First-principles data

| Formula | Space group | Method | Formation energy per atom [eV/atom] |
|---|---|---|---|
| La5IrS4 | No. 139 | r2SCAN+rVV10 | -2.10 |
| Y2FeAl8 | No. 123 | r²SCAN | -0.38 |
| TiCu5 | Cmmm | r²SCAN | 0.02 |
| Sc2Ir5B2P | No. 127 | r²SCAN | -0.82 |
| Na2ScInO4 | P2/m | r²SCAN | -2.48 |
| Cs6OBr3 | No. 167 | r2SCAN+rVV10 | -1.60 |
| CuGa4 | No. 65 | r²SCAN | 0.01 |
| SrCoIn4 | No. 63 | r²SCAN | -0.25 |